Task: estimate the PET-MAD-S 1.6+D3(BJ) (machine-learned potential) result for orthorhombic Li₂CdSiSe₂Te₂ (Fmm2).
Answer: Voigt–Reuss–Hill shear modulus 14.87 GPa, VRH Young's modulus 38.96 GPa, νH 0.310, vL (polycrystal) 3.474 km s⁻¹, polycrystalline shear wave velocity 1.823 km s⁻¹ and elastic Debye temperature θD 204.1 K

Task: estimate the MACE-MPA-0 (machine-learned potential) result for rhombohedral Yb₆NbO₁₂ (R3̄).
Answer: Voigt–Reuss–Hill shear modulus 31.11 GPa, VRH Young's modulus 82.36 GPa, elastic stiffness constant C11 142.9 GPa, elastic stiffness constant C12 71.35 GPa, elastic stiffness constant C13 44.86 GPa and elastic stiffness constant C33 107.8 GPa